Sc6BSe5 [C2/m]
functional: r²SCAN
mean imaginary part of the interband dielectric function from 800 to 2500 nm: 6.2

tetragonal MnRu2Si [P4/mmm]
functional: r²SCAN
mean imaginary part of the interband dielectric function from 800 to 2500 nm: 27

tetragonal GaVPt2 [P4/mmm]
functional: r²SCAN
mean imaginary part of the interband dielectric function from 800 to 2500 nm: 38

tetragonal Mn5WTa4 [P4/mmm]
functional: r²SCAN
mean imaginary part of the interband dielectric function from 800 to 2500 nm: 19

tetragonal Pd9CaSb2 [P4/mmm]
functional: r²SCAN
mean imaginary part of the interband dielectric function from 800 to 2500 nm: 45

tetragonal IrZr2Si2 [P4/mbm]
functional: r²SCAN
mean imaginary part of the interband dielectric function from 800 to 2500 nm: 15

tetragonal RhTi2Si2 [P4/mbm]
functional: r²SCAN
mean imaginary part of the interband dielectric function from 800 to 2500 nm: 27

tetragonal MnMo3Ta4 [P4/mmm]
functional: r²SCAN
mean imaginary part of the interband dielectric function from 800 to 2500 nm: 36

tetragonal ordered CaMg0.5Zn1.5Sn2 [P-4m2]
functional: r²SCAN
mean imaginary part of the interband dielectric function from 800 to 2500 nm: 14

monoclinic GaPt6Ba2Sb [C2/m]
functional: r²SCAN
mean imaginary part of the interband dielectric function from 800 to 2500 nm: 28

hexagonal Al3IrRhNiZr3 [P-6]
functional: r²SCAN
mean imaginary part of the interband dielectric function from 800 to 2500 nm: 32

orthorhombic ordered NbNiGe0.5Si0.5 [Pmc2_1]
functional: r²SCAN
mean imaginary part of the interband dielectric function from 800 to 2500 nm: 30

trigonal InPd2Se3 [P-3m1]
functional: r²SCAN
mean imaginary part of the interband dielectric function from 800 to 2500 nm: 34

AgAu2GeSe4 [I222]
functional: r2SCAN+rVV10
mean imaginary part of the interband dielectric function from 800 to 2500 nm: 5.8

monoclinic GaRh2La2 [C2/c]
functional: r²SCAN
mean imaginary part of the interband dielectric function from 800 to 2500 nm: 39

hexagonal Co2La2Te [P6_3/mmc]
functional: r²SCAN
mean imaginary part of the interband dielectric function from 800 to 2500 nm: 11